Calculated properties

At the HSE06 level, the (10-10) facet of rhombohedral Bi₂BaLi₄ (space group R-3m, rhombohedral) (4.2 Å film) (remark: doubtful: it includes the strain energy of another functional's geometry) shows a surface energy of 0.60 J/m².
At the PET-OMat-S+D3(BJ) (machine-learned potential) level, the (100) facet of tetragonal TaSmNaKO₅ (space group P4/nmm, tetragonal) (8.5 Å film) shows a surface energy of 1.03 J/m².
At the r2SCAN level, the (11-20) facet of trigonal WAl₂O₆ (space group P-31m, trigonal) (9.5 Å film) shows a surface energy of 1.50 J/m².
At the MS-PBEl level, the (001) facet of monoclinic Ga₃Pd₂Mg₂ (space group C2/m, monoclinic) (6.2 Å film) (remark: doubtful: it includes the strain energy of another functional's geometry) shows a surface energy of 1.37 J/m².
According to PBEsol, the (11-20) facet of hexagonal Nb₂CP (space group P6₃/mmc, hexagonal) (8.2 Å film) has a surface energy of 2.80 J/m².
At the optB88-vdW level, the (110) facet of tetragonal AgYCa₂ (space group P4mm, tetragonal) (12.9 Å film) (remark: doubtful: it includes the strain energy of another functional's geometry) shows a surface energy of 0.70 J/m².
At the r²SCAN+rVV10 level, the (010) facet of monoclinic CoSc₂SiGe (space group C2/m, monoclinic) (7.8 Å film) shows a surface energy of 2.29 J/m².
At the optB88-vdW level, the (001) facet of tetragonal In₄BaGe₂ (space group P4₂/mnm, tetragonal) (11.2 Å film) (remark: doubtful: it includes the strain energy of another functional's geometry) shows a surface energy of 0.49 J/m².
At the TM level, the (010) facet of orthorhombic ZnBaO₂ (space group Pna2₁, orthorhombic) (11.0 Å film) (remark: doubtful: it includes the strain energy of another functional's geometry) shows a surface energy of 0.59 J/m².
At the SevenNet-l3i5+D3(BJ) (machine-learned potential) level, the (100) facet of monoclinic ZnLiKTe₂ (space group C2/m, monoclinic) (12.0 Å film) shows a surface energy of 0.42 J/m².
According to TM, the (100) surface of Mg2ZnS2Se (space group Cmc21) (11.9 Å film) (remark: doubtful: it includes the strain energy of another functional's geometry) has a surface energy of 0.65 J/m².
At the LDA level, the (10-10) facet of hexagonal Co₅Fe (space group P-62m, hexagonal) (11.1 Å film) (remark: doubtful: it includes the strain energy of another functional's geometry) shows a surface energy of 3.48 J/m².
According to mBEEF, the (100) facet of orthorhombic ZnMg₃O₄ (space group Imm2, orthorhombic) (3.5 Å film) (remark: doubtful: it includes the strain energy of another functional's geometry) has a surface energy of 1.19 J/m².
At the PBEsol level, the (100) facet of monoclinic CuIrBa (space group C2/m, monoclinic) (10.6 Å film) shows a surface energy of 0.66 J/m².
According to PET-OMat-S (machine-learned potential), the (010) facet of orthorhombic AlAu₂ (space group Cmc2₁, orthorhombic) (8.9 Å film) has a surface energy of 0.96 J/m².
According to PBEsol, the (001) facet of orthorhombic Fe₃N₂ (space group Pnma, orthorhombic) (22.0 Å film) has a surface energy of 2.12 J/m².
According to PET-MAD-S 1.6+D3(BJ) (machine-learned potential), the (11-20) surface of YInSe3 (space group R3c) (10.6 Å film) has a surface energy of 0.62 J/m².
According to MS-B86bl, the (100) facet of tetragonal SnPb₄SSe₄ (space group I4/m, tetragonal) (9.5 Å film) (remark: doubtful: it includes the strain energy of another functional's geometry) has a surface energy of 0.20 J/m².
According to r2SCAN, the (110) surface of Mo2IrCo (space group P4/mmm) (3.8 Å film) has a surface energy of 3.04 J/m².
According to BLYP, the (001) facet of orthorhombic Ga₂Os (space group Fddd, orthorhombic) (10.9 Å film) (remark: doubtful: it includes the strain energy of another functional's geometry) has a surface energy of 1.03 J/m².
At the r²SCAN+D3(BJ) level, the (10-10) facet of hexagonal ZnCdMgSe₃ (space group P6₃mc, hexagonal) (7.2 Å film) shows a surface energy of 0.48 J/m².
According to PBEsol, the (100) surface of Cd2OSe (space group Pnma) (12.0 Å film) has a surface energy of 0.45 J/m².
At the PET-MAD-S 1.6 (machine-learned potential) level, the (100) facet of tetragonal TaFr₂OCl₅ (space group I4mm, tetragonal) (14.2 Å film) shows a surface energy of 0.16 J/m².
According to r²SCAN+SOC, the (11-20) facet of hexagonal AlRuZr₄C₂ (space group P-6m2, hexagonal) (4.9 Å film) (remark: doubtful: it includes the strain energy of another functional's geometry) has a surface energy of 2.16 J/m².